TASK predicts that N on O's site near the interface of Al2O3 on Al0.25Ga0.75N(0001) (4.7 Å into the amorphous Al2O3 from interface 1, the Ga face, (0001), of Al0.25Ga0.75N against Al2O3, at a site bonded to 3 Al) (remark: one site in one model; the glass itself may hold the carrier; includes a wider rearrangement of the stack; the same calculation in HSE06 missed its lab check) has an E(+2/0) − EV, with EV of Al0.25Ga0.75N of 0.25 eV.